Calculated properties

[r²SCAN + T-matrix and Boltzmann transport] zinc blende ZnTe, substitutional Sb impurity at the Te site (SbTe), charge -1, no free-carrier scattering, 1e20 defects/cm³ (remark: this method missed its lab check on dopants that give free carriers; the change in the bonds probably reaches beyond the atoms calculated): mean phonon-defect scattering rate at 0.5 THz (mass perturbation only) = 0.00019 ns⁻¹, mean phonon-defect scattering rate at 1 THz (mass perturbation only) = 0.0046 ns⁻¹, mean phonon-defect scattering rate at 1.5 THz (mass perturbation only) = 0.053 ns⁻¹, mean phonon-defect scattering rate at 2 THz (mass perturbation only) = 0.074 ns⁻¹
[PBEsol (partly with r²SCAN force constants) + T-matrix and Boltzmann transport] cubic GaAs, substitutional Ir impurity at the Ga site (IrGa), charge +1, 1 unpaired electron, no free-carrier scattering, 1e20 defects/cm³ (remark: the same calculation in r2SCAN missed its lab check on dopants that give free carriers; leaves out scattering by the defect's spin or reorientation; rough, as its electronic state depends on the k-points): mean phonon-defect scattering rate at 0.5 THz (mass perturbation only) = 0.047 ns⁻¹, mean phonon-defect scattering rate at 1 THz (mass perturbation only) = 1.5 ns⁻¹, mean phonon-defect scattering rate at 1.5 THz (mass perturbation only) = 47 ns⁻¹, mean phonon-defect scattering rate at 2 THz (mass perturbation only) = 39 ns⁻¹, mean phonon-defect scattering rate at 3 THz (mass perturbation only) = 22 ns⁻¹, mean phonon-defect scattering rate at 4 THz (mass perturbation only) = 13 ns⁻¹
[PBEsol (partly with r²SCAN force constants) + T-matrix and Boltzmann transport] zinc blende ZnSe in F4̄3m, substitutional As impurity at the Se site (AsSe), charge -1, no free-carrier scattering, 1e20 defects/cm³ (remark: the same calculation in r2SCAN missed its lab check on dopants that give free carriers; the change in the bonds probably reaches beyond the atoms calculated): mean phonon-defect scattering rate at 0.5 THz (mass perturbation only) = 7.5e-05 ns⁻¹, mean phonon-defect scattering rate at 1 THz (mass perturbation only) = 0.0016 ns⁻¹, mean phonon-defect scattering rate at 1.5 THz (mass perturbation only) = 0.015 ns⁻¹, mean phonon-defect scattering rate at 2 THz (mass perturbation only) = 0.068 ns⁻¹, mean phonon-defect scattering rate at 3 THz (mass perturbation only) = 0.040 ns⁻¹